Task: estimate the r2SCAN+rVV10 with HSE06 band edges result for a film of RbLaS₂ (101̄4) on CuGaS₂ (110).
Answer: valence band offset ΔE_v (positive if lower in CuGaS₂) -1.10 eV and conduction band offset ΔE_c (positive if lower in CuGaS₂) 0.149 eV